Computed values

formula, case, theory, result
vapor-phase conversion of HfI₄ and SiCl₄ into HfClI₃ and SiCl₃I by exchange of ligands, -, ωB97X-D3(BJ), "activation entropy at 298 K and 1 bar (from separated reactants, singlet path) -164.6 J/(mol K); zero-point contribution to the activation enthalpy (from separated reactants, singlet path) 1.0 kJ/mol"
gas-phase proton-transfer reaction SiHCl₂OH + H₂O → SiCl₂(OH)₂ + H₂, -, ωB97X-D3(BJ), "activation entropy at 298 K and 1 bar (from separated reactants, singlet path) -157.2 J/(mol K); zero-point contribution to the activation enthalpy (from separated reactants, singlet path) 0.6 kJ/mol"
gas-phase abstraction Sc(MeCp)3 + CH3 → Sc(cyclo[C(CH2)CHCHCHCH])(MeCp)2 + CH4, -, ωB97X-D3(BJ), "activation entropy at 298 K and 1 bar (from separated reactants, doublet path) -139.9 J/(mol K); zero-point contribution to the activation enthalpy (from separated reactants, doublet path) -1.7 kJ/mol"
"H + RuH₂(PF₃)₄ → H₂ + RuH(PF₃)₄ (abstraction, gas phase)", -, ωB97X-D3(BJ), "activation entropy at 298 K and 1 bar (from separated reactants, doublet path) -83.6 J/(mol K); zero-point contribution to the activation enthalpy (from separated reactants, doublet path) -0.1 kJ/mol"
gas-phase proton-transfer reaction SiHF(CH₃)₂ + HF → SiHF₂CH₃ + CH₄, -, ωB97X-D3(BJ), "activation entropy at 298 K and 1 bar (from separated reactants, singlet path) -146.3 J/(mol K); zero-point contribution to the activation enthalpy (from separated reactants, singlet path) 1.4 kJ/mol"
the gas-phase protolysis NbF2I3 + HI → NbFI4 + HF, -, ωB97X-D3(BJ), "activation entropy at 298 K and 1 bar (from separated reactants, singlet path) -144.3 J/(mol K); zero-point contribution to the activation enthalpy (from separated reactants, singlet path) -0.5 kJ/mol"
Sc(N(CH₃)₂)3(g) + N₂H₄(g) → Sc(N(CH₃)₂)2(NH₂NH)(g) + HN(CH₃)₂(g), -, ωB97X-D3(BJ), "activation entropy at 298 K and 1 bar (from separated reactants, singlet path) -169.8 J/(mol K); zero-point contribution to the activation enthalpy (from separated reactants, singlet path) -6.7 kJ/mol"
gas-phase protolysis Cu(P(CH3)3)(acac) + HCl → Cu(P(CH3)3)Cl + Hacac, "Hacac: acetylacetone (enol), acac: acetylacetonate", ωB97X-D3(BJ), "activation entropy at 298 K and 1 bar (from separated reactants, singlet path) -162.4 J/(mol K); zero-point contribution to the activation enthalpy (from separated reactants, singlet path) 11.7 kJ/mol"
gas-phase addition reaction of WOCl₄ with HBr giving W(OH)BrCl₄, -, ωB97X-D3(BJ), "activation entropy at 298 K and 1 bar (from separated reactants, singlet path) -144.0 J/(mol K); zero-point contribution to the activation enthalpy (from separated reactants, singlet path) -1.1 kJ/mol"
gas-phase abstraction Ru(C2H5)Cp(CO)2 + O → Ru(C2H4)Cp(CO)2 + OH, -, ωB97X-D3(BJ), "activation entropy at 298 K and 1 bar (from separated reactants, triplet path) -123.3 J/(mol K); zero-point contribution to the activation enthalpy (from separated reactants, triplet path) -14.7 kJ/mol"
the gas-phase oxygen transfer IrCl3 + N2O → IrOCl3 + N2, -, ωB97X-D3(BJ), "activation entropy at 298 K and 1 bar (from separated reactants, triplet path) -139.6 J/(mol K); zero-point contribution to the activation enthalpy (from separated reactants, triplet path) -4.6 kJ/mol"
the gas-phase ligand exchange MoOCl4 + Ga(CH3)3 → MoO(CH3)Cl3 + Ga(CH3)2Cl, -, ωB97X-D3(BJ), "activation entropy at 298 K and 1 bar (from separated reactants, singlet path) -194.8 J/(mol K); zero-point contribution to the activation enthalpy (from separated reactants, singlet path) 7.7 kJ/mol"
gas-phase addition Mo((CH3)3CN)2Cl2 + H2O → Mo((CH3)3CNH)((CH3)3CN)(OH)Cl2, -, ωB97X-D3(BJ), "activation entropy at 298 K and 1 bar (from separated reactants, singlet path) -166.5 J/(mol K); zero-point contribution to the activation enthalpy (from separated reactants, singlet path) 1.0 kJ/mol"
vapor-phase conversion of GeH₂Cl₂ and AlH₃ into GeH₃Cl and AlH₂Cl by exchange of ligands, -, ωB97X-D3(BJ), "activation entropy at 298 K and 1 bar (from separated reactants, singlet path) -143.7 J/(mol K); zero-point contribution to the activation enthalpy (from separated reactants, singlet path) 10.2 kJ/mol"
gas-phase proton-transfer reaction SiCl₂I₂ + HI → SiClI₃ + HCl, -, ωB97X-D3(BJ), "activation entropy at 298 K and 1 bar (from separated reactants, singlet path) -150.6 J/(mol K); zero-point contribution to the activation enthalpy (from separated reactants, singlet path) -0.4 kJ/mol"